Computed values

| Compound | System | Functional | Remark | Result |
|---|---|---|---|---|
| AlN(10-10) with one OH adsorbed at each top-layer Al site and one H at each top-layer N site | Al atom (bonded to 3 C, and to O of the surface) of intact adsorbed AlMe3, coverage 1.08 per nm² | HSE06 ΔSCF on r²SCAN+rVV10 geometries | not checked against measurements; the surface is metastable, as it has a lower form | Al 2p3/2 core-level shift vs. Al bonded to 3 C in gas-phase Al(CH3)3 -2.46 eV |
| bare (101) surface of anatase TiO2 | Al atom (bonded to 3 C, and to O of the surface) of intact adsorbed AlEt3, coverage 0.86 per nm² | PBEsol ΔSCF on r²SCAN+rVV10 geometries | not checked against measurements; at best metastable, as a reacted form is lower | binding-energy shift of the Al 2p3/2 photoelectron peak relative to the Al site with 3 Al–C bonds in the gas-phase AlEt3 precursor -1.40 eV |
| adsorbate-free Pt(111) | Al atom (in C4H10AlO; bonded to O and C, and to 2 Pt of the surface) of the adsorbed product of the step AlMe2(OiPr) → AlMe(OiPr)* + Me*, coverage 0.94 per nm² | r²SCAN ΔSCF on r²SCAN+rVV10 geometries | not checked against measurements; the program warned about the relaxation's electronic state; the product may have lower forms | core-level Al 2p3/2 binding-energy shift (relative to Al bonded to O and 2 C in gaseous AlMe2(OiPr), after adding the adsorbate-free surface's work function) -1.24 eV; initial-state part of the Al 2p3/2 shift (relative to Al bonded to O and 2 C in gaseous AlMe2(OiPr), after adding the adsorbate-free surface's work function) 1.66 eV; final-state (screening) part of the Al 2p3/2 shift (relative to Al bonded to O and 2 C in gaseous AlMe2(OiPr), after adding the adsorbate-free surface's work function) -2.90 eV |
| amorphous Al2O3 with 7.2 OH per nm² | surface Al atom (bonded to 5 O, and to O of the adsorbate; 3.4 Å below the adsorbate-free surface's top heavy atom) beside reacted OH (turned into H2O (with H from the slab, on Al)), coverage 0.90 per nm² | HSE06 ΔSCF on r²SCAN+rVV10 geometries | its lab check passed, but had no case like this; one small patch, and a learned potential made the glass; the surface is metastable, as it has a lower form; other products may be lower | E_B(Al 2p3/2) − E_B(substrate Al 2p3/2) 0.03 eV |